Within HSE, an interstitial Pt atom in 4H-SiC (space group P63mc) (net spin 1 μB at charge -1 and 0 μB at charge -2) (remark: such values missed their lab check) is found to have a relaxation energy (charge -1, from the geometry of charge -2) of 0.53 eV, a Huang Rhys factor (charge -1, from the geometry of charge -2) of 12, an effective phonon energy (charge -1, along the -1/-2 configuration coordinate) of 40 meV, a relaxation energy (charge -2, from the geometry of charge -1) of 0.48 eV, a Huang Rhys factor (charge -2, from the geometry of charge -1) of 9.9 and an effective phonon energy (charge -2, along the -1/-2 configuration coordinate) of 42 meV. A Ru substitutional on Al in wurtzite AlN (space group P63mc) (net spin 0 μB at charge +1 and 1 μB at charge 0) was studied in HISS (remark: such values missed their lab check), where its relaxation energy (charge +1, from the geometry of charge 0) equals 0.85 eV, its Huang Rhys factor (charge +1, from the geometry of charge 0) equals 13, its effective phonon energy (charge +1, along the +1/0 configuration coordinate) equals 60 meV, its relaxation energy (charge 0, from the geometry of charge +1) equals 0.87 eV, its Huang Rhys factor (charge 0, from the geometry of charge +1) equals 13 and its effective phonon energy (charge 0, along the +1/0 configuration coordinate) equals 59 meV. Within DD-r²SCAN, interstitial Mn in diamond-cubic Ge (space group Fd-3m) (net spin 5 μB at charge +2 and 4 μB at charge +1) (remark: such values missed their lab check) is found to have a relaxation energy (charge +2, from the geometry of charge +1) of 0.07 eV, a Huang Rhys factor (charge +2, from the geometry of charge +1) of 5.1, an effective phonon energy (charge +2, along the +2/+1 configuration coordinate) of 15 meV, a relaxation energy (charge +1, from the geometry of charge +2) of 0.07 eV, a Huang Rhys factor (charge +1, from the geometry of charge +2) of 4.7 and an effective phonon energy (charge +1, along the +2/+1 configuration coordinate) of 14 meV. Within HSE, a La substitutional on Hf in monoclinic HfO2 (space group P21/c) (net spin 3 μB at charge +2 and 2 μB at charge +1) (remark: the same atoms are lower as another defect; from an extrapolated curve; such values missed their lab check) is found to have a relaxation energy (charge +2, from the geometry of charge +1) of 1.03 eV and a Huang Rhys factor (charge +2, from the geometry of charge +1) of 33.